First-principles data

According to r2SCAN+rVV10, Rb3KS2 (P-4m2) has a cv at 298 K of 0.405 J/(g K).